{"compound": "STe3W2", "space_group": "Pm", "method": "PET-OMAD-S (machine-learned potential)", "remark": "doubtful: it includes the strain energy of another functional's geometry", "formation energy [eV per atom]": -0.21}